Computed values

BaSnF6(11-20) covered by RuB2(001)
functional: r2SCAN+rVV10
shortest distance across: 2.27 Å
interface dipole: -0.03 eV